glassy GeSe2, one H2 molecule / r²SCAN+rVV10 (remark: not checked against measurements; a learned potential made the glass) / median of ETS − E_gas for permeation over 5 cells (TS: highest point of the easiest path through the glass, gas: free-gas reference state): 0.30 eV / activation energy for permeation with ZPE correction (peak of the most favourable route through the glass, measured from the free gas, median across 5 cells): 0.38 eV / median percolation barrier for diffusion through 5 glass cells, each measured from its deepest site: 0.42 eV / ZPE-corrected Ea for diffusion (energy maximum on the lowest-barrier route through the amorphous solid, relative to the deepest site, median of 5 cells): 0.46 eV